Relaxed structures from a DFT study of a free-standing (101) film of 5 cation layers cut from tetragonal (P42/nmc) HfO2; indexed on a 3.6 × 3.6 × 5.2 Å cell, with 4 × (O replaced by 2 F) on each face per 45 Å² cell

They can include metastable forms, forms that only their symmetry keeps from distorting, and reference structures, such as a clean host or a free molecule. Many lattices were held, and may come from another functional. Learned potentials proposed many of the starting structures, and made any amorphous part.

A film (16 F, 20 Hf and 32 O atoms), relaxed in r2SCAN+rVV10:
68
Lattice="7.1306 0 0 3.5653 6.2695 0 0 0 29.3" pbc="T T F"
F 1.374 0.941 7.012
F 6.323 2.555 7.115
F 9.901 6.015 7.263
F 5.034 4.573 7.371
F 3.648 2.102 7.553
F 7.419 5.859 7.811
Hf 5.354 1.17 8.341
O 8.845 3.563 8.413
Hf 6.824 4.06 8.576
Hf 3.455 4.631 8.74
Hf 1.855 1.488 8.752
O 7.063 1.957 9.321
F 5.013 3.149 9.256
O 5.153 5.782 9.482
F 3.719 1.205 9.734
O 9.335 5.974 9.652
O 7.088 4.309 10.581
O 3.402 4.15 10.74
O 1.816 1.647 11.058
O 5.412 1.536 11.506
Hf 5.412 5.602 11.539
Hf 7.181 2.487 11.698
Hf 9.013 5.64 11.688
Hf 3.629 2.393 11.809
O 0.132 0.073 12.289
O 3.538 0.099 12.302
O 5.339 3.817 12.541
O 8.817 3.767 12.582
O 7.144 2.287 13.74
O 3.552 2.304 13.793
O 8.958 5.906 14.025
O 5.356 5.852 14.18
Hf 8.902 3.595 14.633
Hf 5.351 3.66 14.612
Hf 3.586 0.39 14.689
Hf 7.166 0.456 14.668
O 7.146 4.468 15.121
O 3.544 4.414 15.275
O 5.384 1.746 15.508
O 1.793 1.764 15.561
O 7.25 0.283 16.718
O 3.598 0.233 16.76
O 5.398 3.951 16.998
O 8.805 3.978 17.012
Hf 5.307 1.658 17.491
Hf 1.756 1.564 17.603
Hf 3.489 4.68 17.612
O 3.524 2.515 17.794
Hf 7.089 4.717 17.762
O 7.121 2.403 18.243
O 9.1 6.17 18.561
O 5.414 6.01 18.72
F 5.218 2.846 19.567
O 3.167 4.345 19.648
O 7.349 4.538 19.818
F 3.924 0.902 20.044
O 1.873 2.093 19.979
Hf 7.082 2.562 20.548
Hf 9.047 5.689 20.561
Hf 5.678 6.26 20.725
O 7.223 0.487 20.888
Hf 3.583 2.881 20.96
F 5.083 4.46 21.49
F 5.289 1.948 21.746
F 7.468 5.747 21.929
F 2.601 4.305 22.038
F 2.614 1.496 22.185
F 7.562 3.11 22.288

A film (16 F, 20 Hf and 32 O atoms), relaxed in r2SCAN+rVV10:
68
Lattice="7.1306 0 0 3.5653 6.2695 0 0 0 29.6" pbc="T T F"
F 7.636 4.409 7.012
F 2.888 2.823 7.476
F 5.392 5.914 7.521
F 7.188 1.718 7.673
F 4.016 0.557 7.96
F 9.973 5.762 8.252
Hf 1.777 1.355 8.696
O 5.533 3.412 8.766
Hf 7.061 4.868 8.762
Hf 3.674 4.062 8.947
Hf 5.525 1.336 9.267
F 8.617 3.506 9.26
O 3.508 2.162 9.807
O 5.637 5.947 9.862
O 7.367 1.442 10.069
O 8.379 5.852 10.116
O 3.591 4.51 10.933
F 6.831 4.032 10.95
O 5.364 1.644 11.49
O 1.998 1.494 11.886
Hf 5.362 5.692 11.904
Hf 3.639 2.672 11.994
Hf 8.971 5.7 12.048
Hf 7.313 2.311 12.054
O 7.172 0.214 12.653
O 8.909 3.784 12.761
O 7.156 6.04 12.755
O 5.198 3.87 12.883
O 3.616 2.256 14.019
O 7.125 2.344 14.065
O 8.993 5.875 14.399
O 5.308 5.869 14.49
Hf 3.567 0.393 14.948
Hf 8.89 3.621 14.928
Hf 5.321 3.652 14.919
Hf 7.16 0.498 15.021
O 7.131 4.473 15.411
O 3.533 4.37 15.612
O 5.402 1.749 15.831
O 1.793 1.793 15.849
O 3.575 0.246 17.05
O 7.281 0.275 17.041
O 5.393 3.955 17.322
O 8.789 3.978 17.304
Hf 5.294 1.667 17.811
Hf 1.755 1.566 17.907
Hf 3.475 4.67 17.92
O 3.516 2.52 18.112
Hf 7.083 4.74 18.063
O 7.117 2.394 18.556
O 9.084 6.165 18.853
O 5.428 6.027 19.037
F 5.213 2.853 19.879
O 3.164 4.351 19.957
O 7.352 4.543 20.12
O 1.876 2.101 20.295
F 3.933 0.913 20.361
Hf 7.081 2.571 20.852
Hf 9.042 5.691 20.865
Hf 2.111 0.008 21.037
O 7.214 0.497 21.189
Hf 3.584 2.893 21.28
F 5.08 4.476 21.794
F 5.29 1.974 22.068
F 7.466 5.753 22.236
F 2.604 4.322 22.352
F 2.618 1.507 22.503
F 7.572 3.121 22.589

A film (16 F, 20 Hf and 32 O atoms), relaxed in r2SCAN+rVV10:
68
Lattice="7.1306 0 0 3.5653 6.2695 0 0 0 30.3" pbc="T T F"
F 1.356 0.946 6.994
F 6.307 2.564 7.097
F 9.88 6.025 7.238
F 5.018 4.583 7.348
F 3.629 2.119 7.533
F 7.397 5.872 7.786
Hf 5.333 1.18 8.318
O 8.823 3.57 8.384
Hf 6.807 4.072 8.555
Hf 1.834 1.495 8.733
Hf 3.436 4.636 8.711
F 4.998 3.16 9.235
O 7.043 1.965 9.304
O 5.13 5.788 9.465
O 9.311 5.978 9.622
F 3.695 1.213 9.708
O 7.085 4.323 10.559
O 3.374 4.153 10.71
O 1.795 1.656 11.039
O 5.379 1.535 11.467
Hf 5.373 5.61 11.527
Hf 7.147 2.487 11.66
Hf 8.979 5.639 11.651
Hf 3.606 2.404 11.79
O 0.088 0.088 12.246
O 3.509 0.1 12.286
O 5.318 3.811 12.496
O 8.82 3.771 12.573
O 7.102 2.3 13.695
O 3.601 2.304 13.782
O 8.929 5.913 14.038
O 5.287 5.831 14.127
Hf 3.509 0.377 14.629
Hf 5.321 3.624 14.573
Hf 8.855 3.618 14.626
Hf 7.116 0.493 14.668
O 7.089 4.475 15.092
O 3.53 4.369 15.31
O 1.759 1.738 15.461
O 5.493 1.817 15.587
O 3.611 0.299 16.656
O 7.249 0.253 16.719
O 8.754 3.927 16.934
O 5.379 3.962 17.151
Hf 1.74 1.553 17.509
Hf 3.432 4.631 17.531
Hf 5.329 1.669 17.608
Hf 7.093 4.847 17.743
O 3.483 2.494 17.864
O 7.195 2.329 18.388
O 8.976 6.104 18.543
O 5.584 6.199 18.733
F 3.269 4.309 19.598
F 5.156 2.372 19.733
O 7.487 4.493 19.661
O 7.041 0.607 20.648
Hf 7.114 2.721 20.643
Hf 8.937 5.622 20.646
O 1.963 2.208 20.725
Hf 1.904 0.11 20.888
O 3.925 0.629 21.136
F 5.302 4.307 21.057
Hf 3.829 2.725 21.527
F 7.786 4.171 21.961
F 3.011 4.601 21.989
F 5.797 2.287 22.181
F 1.673 0.076 22.775
F 3.405 2.373 23.306

A film (16 F, 20 Hf and 32 O atoms), relaxed in r2SCAN+rVV10:
68
Lattice="7.1306 0 0 3.5653 6.2695 0 0 0 29.3" pbc="T T F"
F 1.356 0.943 7.009
F 6.309 2.561 7.098
F 9.886 6.013 7.247
F 5.025 4.581 7.362
F 3.636 2.093 7.531
F 7.411 5.858 7.806
Hf 5.342 1.174 8.32
O 8.841 3.568 8.41
Hf 6.814 4.057 8.565
Hf 1.848 1.494 8.745
Hf 3.448 4.643 8.733
F 4.994 3.152 9.24
O 7.052 1.962 9.303
O 5.143 5.79 9.478
O 9.327 5.986 9.641
F 3.715 1.211 9.722
O 7.06 4.303 10.569
O 3.397 4.169 10.74
O 1.815 1.667 11.043
O 5.41 1.551 11.498
Hf 5.42 5.605 11.534
Hf 7.18 2.494 11.695
Hf 9.029 5.661 11.676
Hf 3.628 2.404 11.801
O 0.148 0.103 12.288
O 3.549 0.098 12.287
O 5.309 3.836 12.556
O 8.791 3.789 12.567
O 7.089 2.312 13.74
O 3.47 2.292 13.774
O 8.984 5.915 14.002
O 5.385 5.884 14.221
Hf 8.961 3.631 14.602
Hf 5.427 3.671 14.638
Hf 3.642 0.409 14.692
Hf 7.173 0.474 14.665
O 7.217 4.497 15.134
O 3.594 4.416 15.259
O 1.689 1.787 15.549
O 5.295 1.794 15.534
O 6.948 0.278 16.699
O 3.56 0.268 16.765
O 5.491 4.023 16.966
O 8.902 3.972 17.046
Hf 1.86 1.707 17.518
Hf 5.394 1.571 17.585
Hf 3.679 4.703 17.607
O 3.645 2.549 17.804
Hf 7.204 4.744 17.76
O 7.148 2.421 18.238
O 5.154 6.203 18.546
O 8.839 6.051 18.737
F 1.922 2.874 19.57
O 3.973 4.375 19.648
O 6.906 4.562 19.809
F 3.203 0.936 20.045
O 5.264 2.126 20.001
Hf 7.184 2.597 20.553
Hf 5.221 5.718 20.554
Hf 5.026 0.037 20.734
O 7.052 0.522 20.891
Hf 3.553 2.918 20.972
F 9.184 4.499 21.483
F 1.849 1.996 21.76
F 6.801 5.778 21.924
F 4.534 4.347 22.043
F 4.511 1.533 22.203
F 6.701 3.146 22.291
